* HNMe2 adsorbed on GaAs(100)-(2×2), ending in As-S pairs, adsorbed as the whole molecule, 0.78 per square nanometre: r²SCAN+rVV10 shortest N(adsorbate)-As(surface) bond length 2.17 Å, shortest H-bond distance r(H···S), adsorbate N-H donor 2.67 Å, largest adsorption-induced change in C-N bond length 0.021 Å, largest adsorption-induced change in C-H bond length -0.011 Å